Simulation summary

Crystal; Symmetry; System; Method; Remark; Result
corundum (alumina); -; Si–Zr defect pair (Si_Al–Zr_Al), charge -1, spin 1/2, about C1 symmetry, nucleus: O with 1 Si at 1.75 Å and 3 Al at 1.87 to 2.13 Å, 3.58 Å from the atom with the most spin; hybrid DFT (HSE06); this charge is never the stable one; N_p↑ − N_p↓ in the atom's PAW sphere 0.003 electrons
GaAlAs2 (P-4m2) with Cd on 12.5% of the Al sites (1.4×10²¹ cm⁻³); -; ordered alloy, periodic array of neutral dopants, at the undoped r2SCAN lattice, no spin-orbit coupling; LAK on r2SCAN geometries; not checked against measurements; "doping shift ΔE_v of the lowest-energy component of the split VB edge -0.693 eV; share of the valence-band-edge spectral weight in the lowest split level 11 %; energy shift upon doping of the second-lowest component of the split valence band maximum 0.215 eV; spectral weight w of the second-lowest-lying state split from the VB edge 85 %"
a-InZnO (In:Zn = 5:1); -; "O atom (bonded to 3 In; 2.99 Å from the defect) at interstitial H (charge -1; as a hydroxyl; nearest metals In at 2.7 Å, In at 2.7 Å, In at 2.9 Å, In at 3.3 Å and In at 3.3 Å)"; DFT (r2SCAN); "not checked against measurements; a learned potential made the glass; metals trap two of the electrons, and in HSE06 such forms are almost never as stable as charge +1; includes a lasting rearrangement of the glass; without the cell's charged background, about 0.2 eV higher per unit of positive charge; with the core hole its sign may differ"; "O 1s XPS binding energy shift (initial-state approximation) referenced to the mean of all O sites in the defect-free film -0.64 eV; initial-state O 1s core-level binding energy shift relative to the same atom in the defect-free structure -0.24 eV"
bare Ir(111) slab; -; "surface Ir atom (bonded to 9 Ir, and to Al of the adsorbate; level with the adsorbate-free surface's top heavy atom; one of 2 alike) beside the adsorbed product of the step AlMe2(OiPr) → AlMe(OiPr)* + Me*, adsorption density 0.98 nm⁻²"; r2SCAN on r2SCAN+rVV10 geometries; the product may have lower forms; "atoms-in-molecules (AIM) charge on Ir in the ground state -0.49 e; Ir Bader charge (core-hole state, incl. hole charge) -0.59 e"
isolated slab with 6 metal-atom layers built from bulk ferroelectric Pca21 HfO2 in the (001) orientation; -; polar axis c, 1×2 cell, with 2 × (OH⁻ added on the positive face and H⁺ added on the negative face), doped with 2 N for O and 1 O vacancy per 52 Å² cell, dopants in the outermost cation layer at the polarization's negative face; r2SCAN+rVV10; not checked against measurements; "shortest distance from O vacancy to N 2.43 Å; nearest-neighbor N–N distance 3.30 Å; average change in bond vectors far from the dopants 0.01 Å"
the reaction AlH(Me-amd)* → AlH* + Me-amd* on Co(0001); -; Me-amd: N,N'-dimethylacetamidinate; rev-vdW-DF2; -; "length of the breaking Al-N bond in the transition state 2.57 Å; magnitude of the imaginary frequency at the transition state in the rigid-slab approximation 31 1/cm; net adsorbate charge at the transition state from Bader analysis 0.20 e; ZPE(TS) − ZPE(reactant state) -0.03 eV"
argutite (germanium dioxide); -; Hg at the Ge position, net magnetization 2 μB (q = 0), 1 μB (q = -1); HISS; this method missed its lab check; "(−1/0) defect level above the top of the valence band 2.12 eV; (−1/0) defect level below the bottom of the conduction band 2.92 eV"
amorphous InGaZnO4 of low density (4.75 g/cm³); -; "In atom (with a share of the trapped electrons; neighbours O at 2.11, 2.15, 2.15 and 2.17 Å; nearest metal Ga at 3.03 Å; 2.01 Å from the defect) at an O vacancy (charge 0; the missing O was bonded to 2 In and 1 Ga; nearest metals Ga at 1.4 Å, In at 2.0 Å, In at 2.0 Å, Ga at 3.1 Å and Zn at 3.1 Å)"; DFT (r2SCAN); "not checked against measurements; a learned potential made the glass; with the core hole its sign may differ"; "In 1s XPS binding energy shift (initial-state approximation) referenced to the mean of all In sites in the defect-free film 0.00 eV; initial-state In 1s core-level binding energy shift relative to the same atom in the defect-free structure 0.32 eV"
short-circuited Ru(0001)/Hf0.5Zr0.5O2(111)/Ru(0001) capacitor with a polar Pca2_1 film; -; 6 cation planes thick, ordered alloy, hcp Ru strained to fit the film, abrupt single-domain model, polarization counted from cubic fluorite, with Zn in place of all the outermost cations and 1 O removed for each outermost cation at its top interface, polarized away from the top interface, at the interface that the polarization points toward; r2SCAN+rVV10; not checked against measurements; "number of contacts from film O to electrode Ru, normalized by interface area 6.6 per nm²; shortest O(film)–Ru(electrode) distance 2.05 Å; interatomic distance averaged over O(film)···Ru(electrode) contacts 2.09 Å; number of contacts from film Zr to electrode Ru, normalized by interface area 17.7 per nm²; shortest Zr(film)–Ru(electrode) distance 3.00 Å; interatomic distance averaged over Zr(film)···Ru(electrode) contacts 3.44 Å"
substitutional Sn on the Ni site in amorphous Ni50Ta50; -; mean across local environments, one per site; DFT (r2SCAN); "this method missed its lab check; a learned potential made the glass; only 1 site gave a value; sites were chosen for an easy hop of the host's atom"; difference in vacancy-mediated diffusion activation energy from Ni self-diffusion, taken as barrier difference less vacancy binding energy 0.49 eV
anosovite-type tantalum(V) nitride; -; Pd in an interstitial position; r2SCAN with HSE06 band edges; "a lower state may be missing; less sure for a partly filled d or f shell"; "(0/+2) defect level above the top of the valence band 1.32 eV; (0/+2) defect level below the bottom of the conduction band 0.95 eV"
Ti(OiPr)4 adsorbed on bare Si0.5Ge0.5(100), with buckled dimers (p(2×2)); -; 0.41 intact molecules per nm²; RPBE-D3//r2SCAN+rVV10; "the same calculation in r2SCAN+rVV10 missed its lab check; one random arrangement of the alloy"; energy of adsorption, negative when adsorption is favorable -1.83 eV
4H-SiC; P63mc; B on Si's site next to C on Si's site, 4H polytype, charge 0, spin 1/2, on the quasi-cubic site of Si and the quasi-cubic site of Si, about C1 symmetry, nucleus: Si with 4 C at 1.86 to 1.92 Å, 1.92 Å from the atom with the most spin; r2SCAN on HSE06 geometries; -; atomic spin population (Voronoi partitioning) 0.008 electrons
a-HfSiO4; -; reaction Si-O + NH3 → Si-NH2 + H-O of one molecule with one Si-O bond, for cleavage of one typical 1.59 Å bond between the Si under attack (bound to 4 O) and the departing O (bound to 1 Si and 1 Hf, bond angle 157°); transition-state theory on r2SCAN+rVV10; "not checked against measurements; a learned potential made the glass; other bonds change too; includes the molecule's move from another atom, where it may react more easily; the attacked bond doesn't fully break; a higher saddle may lie on the way; no tunnelling or back reaction"; "log10 of the pre-exponential factor in s⁻¹ at 25 °C, including the zero-point contribution 14.9; log10 of the pre-exponential factor in s⁻¹ at 400 °C, including the zero-point contribution 13.7; log10 of the pre-exponential factor in s⁻¹ at 900 °C, including the zero-point contribution 13.3"
α-cristobalite SiO2(101) surface with 4.9 single silanol groups per nm²; -; "band of the Si-O stretch of OH bonded to Si (mixed with the motion of the slab's own bonds; bend of CH bonded to two C and Ir; one mode per cell) at the reacting site after the step O-H* + Ir(MeCp)(chd) → O-Ir(chd)* + MeCpH (chd = 1,3-cyclohexadiene), lateral cell size 1.6 nm²"; DFT-PBEsol; the product may have lower forms; mean internuclear distance r of the bonds taking part in the stretch 1.624 Å
bare Au(111); -; ordered monolayer of the alcohol C8H18O (R-OH → RO* + ½ H2, R = octyl), 4.58 molecules per nm², 1 per cell; optB88-vdW on rev-vdW-DF2 geometries; "not checked against measurements; without the herringbone reconstruction"; reaction energy per molecule relative to the uncoated surface and gas-phase molecules (negative = favorable) -0.09 eV
a-InGaO (In:Ga = 2:1); -; "Ga atom (bonded to 4 O; 3.43 Å from the defect) at interstitial H (charge -1; as H on metal; nearest metals Ga at 1.6 Å, In at 2.1 Å, Ga at 3.0 Å, Ga at 3.1 Å and Ga at 3.4 Å)"; LAK on r2SCAN geometries; "such values missed their lab check; a learned potential made the glass; usually not the lowest form at this charge"; ⁷¹Ga quadrupole coupling constant (C_Q) 23.7 MHz
excess helium atom in a-WN; -; avg. over cells, w/o tunneling; r2SCAN + harmonic transition-state theory; "not checked against measurements; for H in metallic glasses such barriers are mostly above the measured ones; a learned potential made the glass; may be off by several orders of magnitude"; "log₁₀[D(25 °C)/(m²/s)] -56.9; log₁₀[D(100 °C)/(m²/s)] -46.8; log₁₀[D(400 °C)/(m²/s)] -28.8"
heavily doped Si (Fd-3m) with Cd substituting for 1.56% of the host atoms (7.7×10²⁰ cm⁻³); -; periodic dopants in charge state q = 0, undoped lattice parameters from r2SCAN, w/o SOC; HSE06 on r2SCAN geometries; "not checked against measurements; its carriers are neither clearly free nor bound; the valence band edge is ill-defined"; "minority-spin VB edge shift (doped − undoped), lowest split level -0.350 eV; host VBM character of the lowest VBM-derived minority-spin level 53 %; ΔE on doping, 2nd-lowest split VBM level (minority spin) 0.740 eV; minority-spin spectral weight of the second-lowest VBM sublevel 44 %"
bare Cu2O(111); -; Cl atom (bonded to Cu of the surface) of reacted SiMe3Cl (split into C3H9Si (on Cu and O) and Cl (on Cu)), coverage 0.81 per nm²; r2SCAN ΔSCF on r2SCAN+rVV10 geometries; "its lab check passed, but had no case like this; another termination may be more stable; the surface is metastable, as it has a lower form; includes a rearrangement of the slab; other products may be lower"; Cl 2p3/2 BE (vs. E_vac of the adsorbate-free surface, one-point calibration to experiment) 203.12 eV
amorphous 2:3:1 indium-gallium-zinc oxide; -; "O atom (of a hydroxyl; neighbours In at 2.20 Å (which has 6 O), In at 2.24 Å (5 O), In at 2.26 Å (5 O); H at 0.980 Å; 0.98 Å from the defect) at interstitial H (charge +1; as a hydroxyl; nearest metals Zn at 2.5 Å, Ga at 2.6 Å, In at 2.6 Å, In at 2.7 Å and In at 2.7 Å)"; r2SCAN with half a core hole; "such values missed their lab check; a learned potential made the glass"; "O K-edge absorption onset shift relative to the same atom without the defect 2.29 eV; O K-edge XAS centroid shift vs. the same atom in the defect-free structure 1.49 eV"
atomic Br on Al-terminated Al3Ti(110) with 8.6 Br per nm² preadsorbed; -; simulation cell of 1.4 nm² in the surface plane; RPBE//rev-vdW-DF2; "the same calculation in rev-vdW-DF2 missed its lab check on clean surfaces; the surface itself rearranges; the layer rearranges into a lower form than its reference; an adsorbed state may be short-lived; the layer has a lower arrangement that the search missed; may include a further rebuilding of the surface"; "E_ad (negative = bound) -0.88 eV; E_ads − E_ads(clean surface), positive if weaker 1.96 eV"
adsorbate-free Ta(110) surface; -; ordered monolayer of the phosphonic acid C12H24F3O3P (R-PO(OH)2 → RPO3H* + ½ H2, R = 12,12,12-trifluorododecyl), areal density 4.35 nm⁻², 1-molecule supercell; rev-vdW-DF2; "this kind of calculation missed its lab check; such changes were mostly too negative"; ΔWF upon coating -0.71 eV
W(100) slab, initially bare, with F surface coverage of 10.0 atoms per square nanometre; -; reaction 1/2 F2(g) → F(surface), lateral cell area of 0.80 nm²; RPBE//r2SCAN+rVV10; "r2SCAN+rVV10 missed its lab check; r2SCAN+rVV10's magnetism here may be an artefact"; "mean energy change of the reaction on going from zero to this coverage -4.27 eV; average reaction energy from 7.5 per nm² to this coverage -4.12 eV"